Simulation summary

crystal & space group & functional & result \\
\hline
Na2CuNiF6 & P21/c & DFT-r2SCAN & maximum local magnetic moment 1.69 μB; spontaneous magnetization 0.00 T; magnetic energy difference ΔE = E_other − E_FM (lowest-energy other order) -34 meV per magnetic atom \\
Fe3 Hf1 Nb1 Rh1 & R3m, rhombohedral & DFT-r2SCAN & maximum local magnetic moment 2.64 μB; spontaneous magnetization 0.00 T; spin polarization ratio at the Fermi energy (absolute value) 0.00 %; magnetic energy difference ΔE = E_other − E_FM (lowest-energy other order) -45 meV per magnetic atom \\